First-principles data

monoclinic HfO₂, S replacing O (S_O), oxygen site having 3 hafnium neighbours, mean distance 2.08 Å, excess of spin-up over spin-down worth 0 μB at charge +6 and 1 μB at charge +5, charge +6 relaxed to a metastable form
functional: DFT (r2SCAN)
remark: it has rearranged away from the named sites; the same atoms are lower as another defect; one charge is never the lowest (negative U); an unsure charge correction; one vibration describes it poorly; the host also self-traps holes; from an extrapolated curve; such barriers missed their lab check, and real ones can be far lower
Marcus capture barrier (hole capture at charge +5): 0.51 eV

Si, divacancy (V2) (V_Si–V_Si), overall spin moment 1 μB when the defect charge is -1, 0 μB when it is -2
functional: DD-r2SCAN
remark: the spin is unsure; may be a broken-symmetry spin state; such barriers missed their lab check, and real ones can be far lower
Marcus capture barrier (electron capture at charge -1): 0.01 eV
Marcus capture barrier (hole capture at charge -2): 0.82 eV

monoclinic Ga₂O₃, N replacing O (N_O), at the O site with 3 Ga neighbors (average distance 1.87 Å), spin moment 0 μB in the +1 charge state and 1 μB in the 0 charge state
functional: hybrid DFT (HSE06)
remark: a lower electronic state was found; the host also self-traps holes; from an extrapolated curve; such barriers missed their lab check, and real ones can be far lower
Marcus capture barrier (hole capture at charge 0): 0.19 eV

zinc-blende Si₀.₅Ge₀.₅, vacancy-F pair (V_Ge–Fᵢ), ordered compound, not a random alloy, M_tot(q = +1) = 0 μB, M_tot(q = 0) = 1 μB
functional: hybrid DFT (HSE06)
remark: the same atoms are lower as another defect; one charge is never the lowest (negative U); other motions may carry the capture; such barriers missed their lab check, and real ones can be far lower
Marcus capture barrier (electron capture at charge +1): 0.93 eV

β-Si₃N₄ (P6₃/m), N-on-Si antisite defect (N_Si), overall spin moment 1 μB when the defect charge is +2, 0 μB when it is +1
functional: DD-r2SCAN
remark: a lower electronic state was found; other motions may carry the capture; one vibration describes it poorly; from an extrapolated curve; such barriers missed their lab check, and real ones can be far lower
Marcus capture barrier (electron capture at charge +2): 2.18 eV

α-quartz SiO₂, Hf-vacancy pair (Hf_Si–V_O), total magnetic moment 0 μB for q = +2 and 1 μB for q = +1, metastable configuration at q = +1
functional: HISS
remark: it has rearranged away from the named sites; one charge is never the lowest (negative U); an unsure charge correction; other motions may carry the capture; one vibration describes it poorly; such barriers missed their lab check, and real ones can be far lower
Marcus capture barrier (electron capture at charge +2): 0.42 eV

GaN, Nb replacing Ga (Nb_Ga), overall spin moment 0 μB when the defect charge is +2, 1 μB when it is +1
functional: DD-r2SCAN
remark: such barriers missed their lab check, and real ones can be far lower
Marcus capture barrier (electron capture at charge +2): 0.08 eV
classical capture barrier from the configuration-coordinate curves (hole capture at charge +1): 1.31 eV
Marcus capture barrier (hole capture at charge +1): 1.27 eV

4H-SiC, Ir interstitial (Irᵢ), overall spin moment 0 μB when the defect charge is +1, 1 μB when it is 0
functional: DD-r2SCAN
remark: other motions may carry the capture; such barriers missed their lab check, and real ones can be far lower
Marcus capture barrier (electron capture at charge +1): 0.36 eV
Marcus capture barrier (hole capture at charge 0): 0.55 eV